crystal	space group	theory	result
C6H10N8O5	P-1	r2SCAN+rVV10	electron density of states mass 7.9 m_e; effective density of conduction states at 300 K 5.6e+20 per cm³; distance to the next conduction band 0.01 eV; hole mass 6.6 m_e; hole density of states mass 7.7 m_e; effective density of valence states at 300 K 5.3e+20 per cm³
CsCl-type GdCd	-	r2SCAN meta-GGA	electrons per atom (filled shells, Gd 5d) 2.6; band centre from the Fermi level (filled shells, Gd 5d) -1.44 eV; electrons per atom (filled shells, Gd 4f) 7.0; band centre from the Fermi level (filled shells, Gd 4f) -5.64 eV; electrons per atom (filled shells, Cd 4d) 9.9; band centre from the Fermi level (filled shells, Cd 4d) -8.90 eV
TlYV2O8	I-4m2	r2SCAN shifted to the HSE06 gap	refractive index at 589 nm (across c) 2.19; refractive index at 589 nm (along c) 2.34
orthorhombic Ti5Bi2As2	Cmce, no. 64	r2SCAN meta-GGA	mean Bader charge (Ti) 1.19 e; mean Bader charge (Bi) -1.26 e; mean Bader charge (As) -1.72 e